First-principles data

Within r²SCAN, tetragonal Ti3Ge3Sb2As in P4/nmm, #129 is found to have a magnetic moment of 0.00 μ_B/atom. Within HSE06, tetragonal ZnMgNF in I4_1md, #109 is found to have a mean atomic volume of 10.8 Å^3/atom. Within HSE06, Os2GaAl3 in Amm2 is found to have a calculated band gap of 0.91 eV. Within r²SCAN, a (0001)-oriented surface of hexagonal CdZr2O in P6_3/mmc, #194 is found to have a surface energy of 1.27 J m⁻². Within r²SCAN, cubic Al6Co17Fe9 in Fm-3m, #225 is found to have a magnetic moment of 1.59 μ_B/atom. monoclinic Hf3Ca8GeO16 in P2_1/m, #11 was studied in HSEsol, where its calculated band gap equals 5.27 eV. Within HSE06+D3, monoclinic CdHgSO3F4 in P2_1, #4 is found to have a formation enthalpy of -1.63 eV per atom. Within r²SCAN+rVV10, triclinic HgSbTeF7 in P-1, #2 is found to have a mean atomic volume of 16.8 Å^3/atom. h-boron nitride was studied in r²SCAN+rVV10, where its mass density equals 2.33 g cm⁻³, its energy above the convex hull of competing phases equals -1229 meV/atom and its cohesive energy per atom equals 6.96 eV per atom. In experiments on it, the density is 2.27 g/cm³ (hexagonal, theoretical density) and the cohesive energy is 6.6 eV per atom (hexagonal). Within r²SCAN, the (211) surface of CoNi2Al3Si4 in I4/mmm (no spin) is found to have a surface energy of 1.47 J m⁻². cubic RuMnTe in F-43m, #216 was studied in r²SCAN, where its maximum on-site magnetic moment equals 3.70 μB, its magnetization equals 0.64 T, its abs(P(E_F)) equals 60 % and its E(lowest non-FM order) − E(FM) equals 32 meV per magnetic atom. Within r²SCAN, tetragonal In2RhZr7 in P4/mmm, #123 is found to have a mass density of 7.55 g cm⁻³, an energy above the convex hull of competing phases of 30 meV/atom, a cohesive energy per atom of 5.38 eV per atom and a total density of states (TDOS) at E_F of 0.69 per eV per atom. Within r²SCAN+rVV10, the (11-20) surface of Mg4ZnSe5 in R3m is found to have a surface energy of 0.60 J m⁻². A neutral missing osmium atom in cubic OsEr in Pm-3m, #221 was studied in r²SCAN (remark: 4f moments left out), where its vacancy-induced Δμ_tot equals 0.00 μB. orthorhombic Ir2Ru3V in Cmcm, #63 was studied in r²SCAN, where its plasma frequency for light polarized along a equals 4.81 eV, its plasma frequency along the b axis equals 4.70 eV and its plasma energy along the c direction equals 3.79 eV. tetragonal Be2HgTe3 in I-4m2, #119 was studied in r²SCAN, where its G-modulus equals 28 GPa and its Young's modulus equals 70 GPa. monoclinic TaMnO2N in Cc, #9 was studied in r²SCAN+rVV10, where its maximum on-site magnetic moment equals 4.00 μB, its magnetization equals 0.00 T and its E(lowest non-FM order) − E(FM) equals -65 meV per magnetic atom. The (001) surface of Mg4Ta6Mo6Zn2C9 in C2/m was studied in the study of adsorption in HSE06 (starting from r²SCAN's structures), where its energy of oxygen adsorption with the Heyd–Scuseria–Ernzerhof (HSE06) functional equals -0.84 eV. triclinic Cd3Sb2O6 in P-1, #2 was studied in r²SCAN, where its magnetic moment equals 0.00 μ_B/atom. Within the study of a defect (r²SCAN, against HSE06's band edges), Al on Si's site in Ge2SiN4 in R-3 is found to have a defect formation enthalpy at mid-gap E_F under the growth conditions most favourable to the defect of 0.62 eV. Lu2Cr3O12 in Pbcn was studied in r²SCAN, where its magnetic moment equals 0.00 μ_B/atom. A (01-1)-oriented surface of triclinic BiB2AsO6 in P1, #1 was studied in r²SCAN, where its surface energy equals 0.42 J m⁻². Within r²SCAN, tetragonal NbSnBaKO6 in P4/nmm, #129 is found to have a calculated minimum direct energy gap of 3.89 eV. Within r²SCAN, a (10-2)-oriented surface of monoclinic Hf5Y4N10 in C2/m, #12 is found to have a surface energy of 1.44 J m⁻². Within r²SCAN, against HSE06's band edges, the hydrogen interstitial in tetragonal AlInSb2 in I-42d, #122 is found to have a donor ionization energy of 0.65 eV, an acceptor transition level relative to the valence band maximum of 0.57 eV, a deepest defect energy level (above the VBM or below the CBM, whichever is closer) of 0.57 eV and an E_f(H_i⁺, E_F = E_VBM) of 1.37 eV. A (331)-oriented surface of pyrochlore Ta2Hg2O7 was studied in r²SCAN+rVV10 (remark: perhaps lowered by a distortion), where its surface energy equals 1.51 J m⁻². tetragonal AgBaPoF in P4/nmm, #129 was studied in G0W0 with spin-orbit coupling, where its calculated band gap equals 1.38 eV. triclinic Ta7Ni3O20 in P-1, #2 was studied in r²SCAN, where its incompressibility equals 178 GPa. hexagonal Al3IrNb2 in P6_3/mmc, #194 was studied in r²SCAN, where its incompressibility equals 186 GPa. Within a fit to the RPA's screening (on r²SCAN's bands), tetragonal Be2CdHgTe4 in I-4, #82 is found to have an inverse screening length μ of 1.18 Å⁻¹. Within HSE06, monoclinic FeZnSi2N4 in P2_1, #4 is found to have a calculated band gap of 3.72 eV. Within RPBE, a (11-2)-oriented surface of monoclinic Co4GeP3 in P2_1/m, #11 is found to have a ΔE_H (RPBE) of -0.19 eV.